PBE+D3(BJ) run on Sn2S3Te (P3m1), neutral S-on-Sn antisite (next to 6 S), 24-atom cell finished: average nearest-neighbor outward relaxation at the defect site = -0.028 Å, largest displacement of a host atom = 0.296 Å
GGA-PBE run on zinc-blende AlP (F-43m), neutral P vacancy, 54-atom cell finished: average nearest-neighbor outward relaxation at the defect site = -0.152 Å, largest displacement of a host atom = 0.152 Å
GGA-PBE run on ordered Cs₀.₅Rb₀.₅I (R3̄m, no. 166), Vac_I⁰ defect, cell size N_atoms = 28 finished: average nearest-neighbor outward relaxation at the defect site = 0.015 Å, largest displacement of a host atom = 0.028 Å
GGA-PBE run on ordered Sc₀.₆In₀.₄N (R3̄m, no. 166), Vac_Sc⁰ defect (site 1 of 2), cell size N_atoms = 30 finished: average nearest-neighbor outward relaxation at the defect site = 0.165 Å, largest displacement of a host atom = 0.176 Å
GGA-PBEsol run on Ni₄MgO₅ (R3̄m, no. 166), Vac_O⁰ defect (site 2 of 3), cell size N_atoms = 40 finished: average nearest-neighbor outward relaxation at the defect site = -0.097 Å, largest displacement of a host atom = 0.103 Å
GGA-PBEsol run on galena (PbS) (Fm-3m), neutral Pb-on-S antisite, 54-atom cell finished: average nearest-neighbor outward relaxation at the defect site = 0.115 Å, largest displacement of a host atom = 0.115 Å
GGA-PBEsol run on zinc-blende Sn₀.₅Ge₀.₅, Vac_Ge⁰ defect, cell size N_atoms = 32 finished: average nearest-neighbor outward relaxation at the defect site = -0.449 Å, largest displacement of a host atom = 0.449 Å
PBE+D3(BJ) run on Sb₂Se₂Te (R3m, no. 160), Vac_Te⁰ defect, +2% biaxial strain in the (0001) plane, 35-atom supercell finished: average nearest-neighbor outward relaxation at the defect site = -0.147 Å, largest displacement of a host atom = 0.190 Å
rev-vdW-DF2 run on ordered W₀.₂₅Mo₀.₇₅S₀.₂₅Se₁.₇₅ (P3m1, no. 156), W_Se⁰ defect (site 5 of 7), cell size N_atoms = 36 finished: average nearest-neighbor outward relaxation at the defect site = -0.124 Å, largest displacement of a host atom = 0.132 Å
GGA-PBEsol run on trigonal lithium metaniobate, Vac_Nb⁰ defect, cell size N_atoms = 40 finished: average nearest-neighbor outward relaxation at the defect site = 0.311 Å, largest displacement of a host atom = 0.639 Å
rev-vdW-DF2 run on WMoSe2Te2 (P-6m2), neutral Se-on-W antisite, 24-atom cell finished: average nearest-neighbor outward relaxation at the defect site = 0.217 Å, largest displacement of a host atom = 0.594 Å
GGA-PBEsol run on CdPbTe₂ (P1, no. 1), Vac_Cd⁰ defect (site 3 of 3), cell size N_atoms = 24 finished: average nearest-neighbor outward relaxation at the defect site = 0.016 Å, largest displacement of a host atom = 0.190 Å